DFT results

## Ho2HgO4 (space group C2/m), (111) surface
r2SCAN results
surface energy per unit area: 0.83 J m⁻²

## tetragonal Fe8Zn (space group I4/mmm), (100) facet
r2SCAN results
surface energy per unit area: 2.20 J m⁻²

## Ir2Pd (space group Immm), (015) surface
r2SCAN results
surface energy per unit area: 2.23 J m⁻²

## orthorhombic Zr3BeP2 (space group Pnma), (103) facet
r2SCAN+rVV10 results
surface energy per unit area: 2.09 J m⁻²

## Be4Te3Se (space group I-42m), (103) surface
r2SCAN+rVV10 results
surface energy per unit area: 0.79 J m⁻²

## orthorhombic CaMgGe (space group Pnma), (102) facet
r2SCAN results
surface energy per unit area: 0.94 J m⁻²

## Mn5Ga (space group C2/m), (010) surface
r2SCAN results
surface energy per unit area: 1.42 J m⁻²

## orthorhombic La3Ni2O7 (space group Cmcm), (100) facet
r2SCAN results
surface energy per unit area: 0.99 J m⁻²